HSE06 hybrid DFT predicts that the (100) surface plane of BaSn2Ge2 (space group I4/mmm, No. 139) (9.8 Å film) (remark: doubtful: it includes the strain energy of another functional's geometry) has a specific surface energy of 0.35 J/m^2.
MACE-MPA-0 (machine-learned potential) predicts that neutral Cd(Cl) in TlCdCrCl6 (space group P312, No. 149) (27-atom cell, from the pure elements) has a ΔE_f of 2.65 eV.
DFT-LDA predicts that neutral Mn(Li) in LiCu3MnSe4 (space group P-43m, No. 215) (36-atom cell) has a DOS within ~0.4 eV of E_F of 0.408 states/eV per atom, a spin polarization near the Fermi level of 77.59 %, a net magnetic moment of the simulation cell (spin only) of 18 μB and a max. atomic spin moment m_s of 3.741 μB.
HSE06 hybrid DFT predicts that neutral V(F) in CaMnF6 (space group P312, No. 149) (24-atom cell) has a calculated maximum gap around the Fermi energy of 3.731 eV, a calculated gap between the highest occupied and lowest unoccupied levels of 3.731 eV, a net magnetic moment of the simulation cell (spin only) of 10 μB and a max. atomic spin moment m_s of 3.713 μB.
PET-OMAD-S+D3(BJ) (machine-learned potential) predicts that Cu2ZnSiS3Te (space group Cm, No. 8) has a bulk modulus B of 83 GPa.
DFT-LDA predicts that neutral V(Al) (site 6 of 7) in ordered Ga0.125Al0.875P0.375As0.625 (space group Pm, No. 6) (32-atom cell, from the pure elements) (remark: doubtful: it includes the strain energy of another functional's geometry) has a ΔE_f of 4.56 eV.
r2SCAN meta-GGA predicts that the (100) surface of Pd5Ni7 (space group C2/m) (17.5 Å film) has a DOS within ~0.2 eV of E_F of 0.875 states/eV per atom, a spin polarization near the Fermi level of -69.84 % and a max. atomic spin moment m_s of 1.127 μB.
optB88-vdW gives As substituting for Ge (9-fold site) in WCoGe (space group P31m) (1 in 9) (remark: doubtful: it includes the strain energy of another functional's geometry) a substitution energy E_sub of -0.28 eV.
GGA-PBEsol predicts that Co(Fe) in LiNbFeSn (space group F-43m, No. 216) (1 in 8) (remark: doubtful: the moment doesn't fit the electron count, so bands are partly filled on this k-mesh) has a net magnetic moment of the simulation cell (spin only) of 0.759 μB and a max. atomic spin moment m_s of 0.226 μB.
SCAN+rVV10 predicts that a neutral W vacancy (next to 4 Mo and 4 W) in NbW3Mo2 (space group P4/mmm) (24-atom cell, from the pure elements) (remark: doubtful: it includes the strain energy of another functional's geometry) has a ΔE_f of 4.54 eV.
r2SCAN meta-GGA predicts that the (010) surface of NbMoAl6 (space group C2/m) (3.9 Å film) has a net magnetic moment μ of 0.07 μB per atom.
HSE06 hybrid DFT gives GaAlSe3 (space group Cc, No. 9) a mean bond length at the Se site for 2-fold coordination of 2.403 angstrom.